Compound	Space group	Case	Theory	E_surf [J/m^2]
Nb4NiSi	P4/mcc	(102) surface, no spin	r2SCAN meta-GGA	2.68